{"compound": "quartz (silica)", "space_group": "No. 154", "system": "complex of a vacancy on the oxygen sublattice and a substitutional carbon impurity at the silicon site, charge -1, spin 1/2, about C1 symmetry, nucleus: Si with 3 O at 1.61 to 1.65 Å and 1 C at 1.87 Å, 1.87 Å from the atom with the most spin", "method": "HSE", "remark": "the isotropic part lacks core polarization", "²⁹Si A-tensor principal component of least magnitude [MHz]": 55.8, "²⁹Si hyperfine parameter A_2 (principal values ordered by magnitude) [MHz]": 69.9, "²⁹Si HF tensor principal value A_ii (largest in magnitude) [MHz]": 75.2}
{"compound": "4H-silicon carbide", "system": "interstitial cobalt atom, 4H polytype, charge +1, spin 1, about C3v symmetry, nucleus: Si with 4 C at 1.81 to 1.98 Å and 1 Co at 2.12 Å, 2.12 Å from the atom with the most spin, mean of 3 alike", "method": "HSE", "remark": "the isotropic part lacks core polarization", "²⁹Si A-tensor principal component of least magnitude [MHz]": 3.37, "²⁹Si hyperfine parameter A_2 (principal values ordered by magnitude) [MHz]": 3.89, "²⁹Si HF tensor principal value A_ii (largest in magnitude) [MHz]": 5.81}
{"compound": "diamond cubic Si", "space_group": "Fd-3m", "system": "In on Si's site next to Zn on Si's site, charge 0, spin 1/2, about Cs symmetry, nucleus: Si with 4 Si at 2.35 to 2.36 Å, 3.78 Å from the atom with the most spin, mean of 2 alike", "method": "HSE", "remark": "the cell is far too small for this state; the isotropic part lacks core polarization", "²⁹Si A-tensor principal component of least magnitude [MHz]": -0.75, "²⁹Si hyperfine parameter A_2 (principal values ordered by magnitude) [MHz]": -0.78, "²⁹Si HF tensor principal value A_ii (largest in magnitude) [MHz]": -7.18}
{"compound": "β-silicon nitride", "space_group": "No. 176", "system": "interstitial oxygen atom, charge -1, spin 1/2, about Cs symmetry, nucleus: Si with 4 N at 1.72 to 1.74 Å, 2.82 Å from the atom with the most spin, mean of 2 alike", "method": "HSE", "remark": "this charge is never the stable one; the isotropic part lacks core polarization", "²⁹Si A-tensor principal component of least magnitude [MHz]": 0.87, "²⁹Si hyperfine parameter A_2 (principal values ordered by magnitude) [MHz]": 3.28, "²⁹Si HF tensor principal value A_ii (largest in magnitude) [MHz]": 3.37}
{"compound": "zinc-blende SiGe", "system": "interstitial hydrogen atom, an ordered alloy, charge 0, spin 1/2, about C3v symmetry, nucleus: Si with 4 Ge at 2.40 to 2.41 Å, 6.11 Å from the atom with the most spin, mean of 3 alike", "method": "HSE", "remark": "this charge is never the stable one; probably depends on the cell's size; sensitive to the k-mesh; the isotropic part lacks core polarization", "²⁹Si A-tensor principal component of least magnitude [MHz]": -1.26, "²⁹Si hyperfine parameter A_2 (principal values ordered by magnitude) [MHz]": -1.68, "²⁹Si HF tensor principal value A_ii (largest in magnitude) [MHz]": -6.08}
{"compound": "disilicon dinitride oxide (Si2N2O)", "space_group": "No. 36", "system": "silicon–nitrogen divacancy, charge 0, spin 1/2, about C1 symmetry, nucleus: Si with 1 O at 1.63 Å and 3 N at 1.72 to 1.73 Å, 3.71 Å from the atom with the most spin", "method": "HSE", "remark": "the isotropic part lacks core polarization", "²⁹Si A-tensor principal component of least magnitude [MHz]": 0.94, "²⁹Si hyperfine parameter A_2 (principal values ordered by magnitude) [MHz]": 1.54, "²⁹Si HF tensor principal value A_ii (largest in magnitude) [MHz]": 1.90}
{"compound": "hafnon (hafnium silicate)", "system": "substitutional nitrogen impurity at the oxygen site, charge +2, spin 1/2, about C1 symmetry, nucleus: Si with 4 O at 1.60 to 1.77 Å, 2.57 Å from the atom with the most spin", "method": "HSE", "remark": "a lower, rearranged state exists; the isotropic part lacks core polarization", "²⁹Si A-tensor principal component of least magnitude [MHz]": -19.6, "²⁹Si hyperfine parameter A_2 (principal values ordered by magnitude) [MHz]": -20.6, "²⁹Si HF tensor principal value A_ii (largest in magnitude) [MHz]": -30.5}